Simulation summary

CsGdO2(0001) surface (P63/mmc) by r2SCAN+rVV10 (remark: may be polar) => specific surface energy 1.78 J/m^2
W24Mo3TcGeAs (P4mm), (001) surface by r2SCAN meta-GGA => specific surface energy 0.55 J/m^2
MnPdTeO6 (P-31c) by HSE06 hybrid DFT => average volume per atom 11.7 Å^3/atom
FeNiAs4 (P2/m) by r2SCAN meta-GGA => maximum atomic magnetic moment μ_max 0.98 Bohr magnetons, magnetisation μ0M 0.00 T, magnitude of the spin polarisation of the Fermi-level density of states 0.00 %, magnetic energy difference ΔE = E_other − EFM (lowest-energy other order) -6 meV per magnetic atom
AlHfF7(021) surface (Pnma) by r2SCAN meta-GGA (remark: perhaps lowered by a distortion) => specific surface energy 0.75 J/m^2
YFe2O5 (Pbam) by r2SCAN+U => average volume per atom 11.3 Å^3/atom
YPaAs3 (P4/nmm) by r2SCAN meta-GGA => net magnetization 0.00 μ_B/atom
PbGd2ZrO7 (Imma), (011) surface by r2SCAN meta-GGA (remark: may be polar) => specific surface energy 0.98 J/m^2
R-Nb2O5 (C2/m) by DD-RSH-CAM with spin-orbit coupling => computed band gap 4.72 eV [measured: Nb2O5 (phase not stated): band gap = 3.4 eV (approximate)]
Zr3N4 (Fd-3m) by r2SCAN meta-GGA => E_form -1.77 eV per atom
Li2SnBr6 (P42/mnm) by HSE06 hybrid DFT => computed Eg^dir 2.33 eV, computed E_gap with SO coupling 2.30 eV
ScGe5Nb18S36 (P321) by r2SCAN meta-GGA => E_form -1.18 eV per atom
Na6Ti14N21 (P-3) by r2SCAN meta-GGA => net magnetization 0.00 μ_B/atom
CaPdAlSi2 (I-4m2) by r2SCAN meta-GGA => ρ_calc 4.35 g cm⁻³, energy relative to the most stable decomposition products -5 meV per atom, cohesive energy per atom 4.48 eV per atom, electronic density of states at the Fermi level N(EF) 0.21 per eV per atom
LiScU2O4Cl8 (P-1), (001) surface by HSE06, with the vacuum from r2SCAN+rVV10 => HSE06 electron affinity of the most stable surface 5.47 eV
Mg2FeRu3Os2Si8 (P-1) by r2SCAN+rVV10 => average volume per atom 13.7 Å^3/atom
Nb5Rh6Sb6(010) surface (Cm) by RPBE => H adsorption energy (RPBE) -0.73 eV
ZrSe2(100) surface (Fd-3m) by r2SCAN meta-GGA => specific surface energy 0.47 J/m^2
TaNi4Be (I4/mmm) by r2SCAN meta-GGA => ρ_calc 10.77 g cm⁻³, energy relative to the most stable decomposition products 14 meV per atom, cohesive energy per atom 5.43 eV per atom, electronic density of states at the Fermi level N(EF) 0.25 per eV per atom
MgRe2N4 (Pbcn) by r2SCAN meta-GGA => average volume per atom 10.7 Å^3/atom
RbPtSb (P213) by r2SCAN meta-GGA => shear modulus G 15 GPa, elastic modulus 42 GPa
V3Si2O8 (P21/c) by HSE06 hybrid DFT => maximum atomic magnetic moment μ_max 2.22 Bohr magnetons, magnetisation μ0M 0.00 T, magnetic energy difference ΔE = E_other − EFM (lowest-energy other order) -14 meV per magnetic atom
Ti2TaO5N (I41md) by HSE06 hybrid DFT => computed band gap 2.84 eV
Nb8Mo2Co2Pt3 (Pm) by r2SCAN meta-GGA => maximum atomic magnetic moment μ_max 1.65 Bohr magnetons, magnetisation μ0M 0.00 T, magnitude of the spin polarisation of the Fermi-level density of states 0.00 %, magnetic energy difference ΔE = E_other − EFM (lowest-energy other order) -12 meV per magnetic atom